Within PBEsol, CoInSi [P21/m, #11] is found to have an average of the 10 shortest interatomic distances from the In site of 2.862 Å.
TaInSeCl4 [C2, #5] was studied in r2SCAN, where its average of the 10 shortest interatomic distances from the In site equals 3.491 Å.